At the PBE level, orthorhombic GeO6Si2 (C222, orthorhombic) (remark: doubtful: the cell and its end members may not have kept one structure) shows a mixing enthalpy with respect to P6222 SiO2 and P6222 GeO2 of 4.027 meV per atom.